Calculated properties

anatase polymorph of TiO2 with 1 O-site vacancy and substitution of 2 Ti by Ga per 16 formula units, most stable of the configurations tested, unstressed P2/m structure
functional: r2SCAN+rVV10
remark: not checked against measurements; its symmetry isn't settled
average distance from Ti to its bonded neighbors: 1.935 Å
minimum first-shell bond length R_min of Ti: 1.777 Å
CN_eff(Ti): 5.8
maximum displacement d_max of Ti from its ideal site: 0.25 Å
average distance from Ga to its bonded neighbors: 1.919 Å
minimum first-shell bond length R_min of Ga: 1.895 Å

a (100) superlattice of rutile TiO2 and SiO2, 1 and 3 cation planes in turn, stress-free, space group P2/m
functional: r2SCAN+rVV10
remark: not checked against measurements
average distance from Ti to its bonded neighbors: 1.919 Å
minimum first-shell bond length R_min of Ti: 1.894 Å
CN_eff(Ti): 5.9
maximum displacement d_max of Ti from its ideal site: 0.00 Å
average distance from Si to its bonded neighbors: 1.789 Å
minimum first-shell bond length R_min of Si: 1.769 Å

TiO2 in its rutile form, (110) film coherently strained by -3% in plane, Imma space group
functional: r2SCAN+rVV10
remark: not checked against measurements; functionals give different space groups
average distance from Ti to its bonded neighbors: 1.913 Å
minimum first-shell bond length R_min of Ti: 1.839 Å
CN_eff(Ti): 5.7
maximum displacement d_max of Ti from its ideal site: 0.21 Å
maximum displacement d_max of O from its ideal site: 0.05 Å

TiO2:Mg,Ta (rutile, 2 Mg_Ti + 4 Ta_Ti in 12 f.u.), lowest arrangement found, stress-free, space group Cmmm
functional: r2SCAN+rVV10
remark: not checked against measurements
average distance from Ti to its bonded neighbors: 1.953 Å
minimum first-shell bond length R_min of Ti: 1.880 Å
CN_eff(Ti): 5.8
maximum displacement d_max of Ti from its ideal site: 0.09 Å
average distance from Mg to its bonded neighbors: 2.069 Å
minimum first-shell bond length R_min of Mg: 2.048 Å

anatase TiO2 co-doped with 1 La on Ti and 1 F on O sites per 8 formula units, most stable of the configurations tested, unstressed, monoclinic Cm
functional: r2SCAN+rVV10
remark: not checked against measurements
average distance from Ti to its bonded neighbors: 1.938 Å
CN_eff(Ti): 5.8
average distance from La to its bonded neighbors: 2.350 Å
CN_eff(La): 5.7

rutile cell of 8 TiO2 formula units with 2 Ti replaced with Y and 1 O atom removed, lowest arrangement found, (110) film clamped to the lattice of SnO2, space group Imm2
functional: r2SCAN+rVV10
remark: not checked against measurements; for one orientation of the dopants
average distance from Ti to its bonded neighbors: 1.911 Å
minimum first-shell bond length R_min of Ti: 1.765 Å
CN_eff(Ti): 4.8
maximum displacement d_max of Ti from its ideal site: 0.44 Å
average distance from Y to its bonded neighbors: 2.253 Å
minimum first-shell bond length R_min of Y: 2.228 Å

rutile TiO2 with 1 N for O and 1 F for O in 16 formula units, lowest arrangement found, stress-free, space group Fmm2
functional: r2SCAN+rVV10
remark: not checked against measurements
average distance from Ti to its bonded neighbors: 1.952 Å
minimum first-shell bond length R_min of Ti: 1.803 Å
CN_eff(Ti): 5.9
maximum displacement d_max of Ti from its ideal site: 0.17 Å
maximum displacement d_max of O from its ideal site: 0.05 Å
maximum displacement d_max of N from its ideal site: 0.02 Å

TiO2 (rutile phase, 8-f.u. supercell, 3 Ti replaced with Zr), single SQS, zero stress, space group Cm
functional: r2SCAN+rVV10
remark: not checked against measurements
average distance from Ti to its bonded neighbors: 1.960 Å
minimum first-shell bond length R_min of Ti: 1.893 Å
CN_eff(Ti): 5.7
maximum displacement d_max of Ti from its ideal site: 0.16 Å
average distance from Zr to its bonded neighbors: 2.078 Å
minimum first-shell bond length R_min of Zr: 2.025 Å